Calculated properties

At the r2SCAN level, Ta5WNb2 (Imm2, No. 44) shows a density of states within about 0.2 eV of the Fermi level of 1.153 states/eV per atom.
According to sX-LDA, ZrPbPI (R3m, No. 160) has a density of states within about 0.2 eV of the Fermi level of 0.428 states/eV per atom and a mean Fermi velocity of 3.551 10⁵ m/s.
At the AM05 level, Ga2Ti (Cmmm, No. 65) (uniaxial [010] strain of -1.2%) shows a density of states within about 0.2 eV of the Fermi level of 0.385 states/eV per atom.
At the r²SCAN+rVV10 level, PbSn3Co2 (Fmm2, No. 42) shows a density of states within about 0.2 eV of the Fermi level of 0.482 states/eV per atom.